We ran DFT (r2SCAN) on VNb3TaN5 (Cm) ((001) in-plane biaxial strain of -2.4%) and found that its longest Nb–neighbour distance in the first coordination sphere is 2.291 Å and its lattice strain perpendicular to the (001) planes is 1.490 %. We ran DFT (PBEsol) on ordered Ta0.25Nb0.75As0.5P0.5 (Cm) ((010) in-plane biaxial strain of +1.5%) and found that its longest Nb–neighbour distance in the first coordination sphere is 2.605 Å and its lattice strain perpendicular to the (010) planes is -1.376 %. We ran DFT (PBE) on Nb2Ta (Fmmm) ((001) in-plane biaxial strain of -1.6%) and found that its longest Nb–neighbour distance in the first coordination sphere is 2.902 Å and its lattice strain perpendicular to the (001) planes is 2.069 %. We ran DFT (r2SCAN) on ordered Ta0.25Nb0.75N (C2/m) (at a pressure of 10 GPa) and found that its longest Nb–neighbour distance in the first coordination sphere is 2.323 Å and its ΔV/V_0 is -2.943 %. When TiNbGe4 (F222) (-4.5% biaxial strain in the (001) plane) is calculated with DFT (PBE), the longest Nb–neighbour distance in the first coordination sphere is 2.788 Å and the lattice strain perpendicular to the (001) planes is 2.580 %. We ran DFT (PBE) on ScNbO4 (Cmmm) (+0.75% uniaxial strain along [100]) and found that its longest Nb–neighbour distance in the first coordination sphere is 2.027 Å and its mean transverse strain ε_trans is -0.104 %. We ran DFT (r2SCAN) on NbY3O7 (Cmmm) (at a pressure of 10 GPa) and found that its longest Nb–neighbour distance in the first coordination sphere is 1.969 Å and its ΔV/V_0 is -5.437 %. When ordered LiTa0.5Nb0.5O3 (C2/m) (uniaxially strained by +1.2% along [100]) is calculated with DFT (PBEsol), the longest Nb–neighbour distance in the first coordination sphere is 2.036 Å and the mean transverse strain ε_trans is -0.222 %. We ran DFT (PBE) on ordered Ta1.5Nb0.5O5 (Pm) ((010) in-plane biaxial strain of -2.4%) and found that its longest Nb–neighbour distance in the first coordination sphere is 2.184 Å and its lattice strain perpendicular to the (010) planes is 0.303 %. When CrNb2Se4 (C2/m) (uniaxially strained by +1% along [100]) is calculated with DFT (PBEsol) (remark: doubtful), the longest Nb–neighbour distance in the first coordination sphere is 2.894 Å and the mean transverse strain ε_trans is -0.258 %. When ordered Ta0.5Nb0.5As0.25P0.75 (Cm) ((010) in-plane biaxial strain of +2.4%) is calculated with DFT (PBEsol), the longest Nb–neighbour distance in the first coordination sphere is 2.632 Å and the lattice strain perpendicular to the (010) planes is -1.927 %. When Ti2NbZrSi4 (Pmm2) (at a pressure of 2.5 GPa) is calculated with DFT (PBEsol), the longest Nb–neighbour distance in the first coordination sphere is 2.873 Å and the ΔV/V_0 is -1.778 %. We ran PBE+D3(BJ) on Mo2WNbS8 (Imm2) and found that its longest Nb–neighbour distance in the first coordination sphere is 2.450 Å. When NbTaCN (Cm) (at a pressure of 3 GPa) is calculated with DFT (PBE), the longest Nb–neighbour distance in the first coordination sphere is 2.263 Å and the ΔV/V_0 is -0.978 %. When ReNbSi4 (C2/m) ((001) in-plane biaxial strain of +2.4%) is calculated with DFT (PBE), the longest Nb–neighbour distance in the first coordination sphere is 2.699 Å and the lattice strain perpendicular to the (001) planes is -1.245 %. We ran DFT (PBEsol) on Nb2CN (Cmmm) and found that its longest Nb–neighbour distance in the first coordination sphere is 2.272 Å. When NbZrP (Pnma) ((001) in-plane biaxial strain of -1.2%) is calculated with DFT (PBEsol), the longest Nb–neighbour distance in the first coordination sphere is 2.750 Å and the lattice strain perpendicular to the (001) planes is 0.749 %. When Nb2SrLi2O7 (Cmcm) (uniaxially strained by -0.5% along [010]) is calculated with DFT (PBEsol), the longest Nb–neighbour distance in the first coordination sphere is 2.097 Å and the mean transverse strain ε_trans is 0.182 %. When NbTiSi4 (F222) is calculated with DFT (PBEsol), the longest Nb–neighbour distance in the first coordination sphere is 2.791 Å. We ran DFT (r2SCAN) on ordered Ta0.5Nb1.5CN (Pmm2) and found that its longest Nb–neighbour distance in the first coordination sphere is 2.263 Å. We ran DFT (PBEsol) on Ta2Nb4AsP5 (Imm2) (-1.5% biaxial strain in the (001) plane) and found that its longest Nb–neighbour distance in the first coordination sphere is 2.587 Å and its lattice strain perpendicular to the (001) planes is 1.604 %. When NbTiSi2 (Pmmm) (uniaxially strained by +1.5% along [010]) is calculated with DFT-LDA, the longest Nb–neighbour distance in the first coordination sphere is 2.908 Å and the mean transverse strain ε_trans is -0.681 %. When Nb2TaHfC4 (C2/m) ((001) in-plane biaxial strain of -2%) is calculated with DFT (PBEsol), the longest Nb–neighbour distance in the first coordination sphere is 2.261 Å and the lattice strain perpendicular to the (001) planes is 1.093 %. We ran DFT (PBEsol) on Nb8C3N5 (Amm2) (uniaxially strained by +0.75% along [010]) and found that its longest Nb–neighbour distance in the first coordination sphere is 2.261 Å and its mean transverse strain ε_trans is -0.124 %. When WNb3O8 (Immm) (uniaxially strained by -0.5% along [010]) is calculated with DFT (PBEsol), the longest Nb–neighbour distance in the first coordination sphere is 2.075 Å and the mean transverse strain ε_trans is 0.105 %. We ran DFT (r2SCAN) on ordered Ta0.6Nb0.4N (Amm2) and found that its longest Nb–neighbour distance in the first coordination sphere is 2.251 Å. When NbTiO4 (Pmma) (uniaxially strained by -2.25% along [010]) is calculated with DFT (r2SCAN), the longest Nb–neighbour distance in the first coordination sphere is 2.082 Å and the mean transverse strain ε_trans is 0.942 %. When Nb2TaHfN4 (Pmm2) ((001) in-plane biaxial strain of -1%) is calculated with DFT-LDA, the longest Nb–neighbour distance in the first coordination sphere is 2.205 Å and the lattice strain perpendicular to the (001) planes is 0.692 %. We ran DFT (PBE) on MnNb2Si6 (C222) ((001) in-plane biaxial strain of +2%) and found that its longest Nb–neighbour distance in the first coordination sphere is 2.779 Å and its lattice strain perpendicular to the (001) planes is -0.944 %. When NbW2TiC4 (Pmm2) is calculated with DFT (r2SCAN), the longest Nb–neighbour distance in the first coordination sphere is 2.272 Å. We ran DFT (r2SCAN) on Ta3NbC4 (C2/m) (+1% uniaxial strain along [001]) and found that its longest Nb–neighbour distance in the first coordination sphere is 2.263 Å and its mean transverse strain ε_trans is -0.240 %. We ran PBE+D3(BJ) on NbMo3S8 (Imm2) and found that its longest Nb–neighbour distance in the first coordination sphere is 2.444 Å.